Simulation summary

At the r2SCAN+rVV10 level, a surface Ir atom (bonded to 9 Ir, and to Si of the adsorbate; 0.1 Å above the adsorbate-free surface's top heavy atom) beside intact adsorbed SiBr4 on bare Ir(111) (coverage 0.98 per nm²) (remark: at best metastable, as a reacted form is lower) shows a smallest bond length d(Ir–Ir) of 2.72 Å, a longest Ir–Ir bond length of 2.75 Å and an Ir–Si(ads) bond length of 2.34 Å.